{"formula": "LiLaPd6B", "sg": "F-43m, cubic", "case": "element: Li", "xc": "r2SCAN, harmonic", "root-mean-square displacement of Li along one axis at 298 K by r2SCAN [Å]": 0.145}